Computed values

Cd3Hg2SeTe4 in R3m was studied in PET-OMat-S (machine-learned potential), where its GH equals 14.19 GPa, its VRH Young's modulus equals 37.43 GPa, its elastic stiffness coefficient c11 equals 57.10 GPa, its elastic stiffness coefficient c12 equals 24.49 GPa, its elastic stiffness coefficient c13 equals 21.34 GPa and its elastic stiffness coefficient c33 equals 61.91 GPa.
BiS₂Ti in P6̄m2 was studied in LDA (VWN), where its magnetic moment equals 0.00 Bohr magnetons per atom.
Within GGA-PBEsol, LiNSeSr₂ in P4/mmm is found to have a volume per atom of 21.2 Å³/atom.
Hf₃Sn₂Ta₃ in R32 was studied in GGA-PBEsol, where its formation enthalpy equals -0.13 eV atom⁻¹.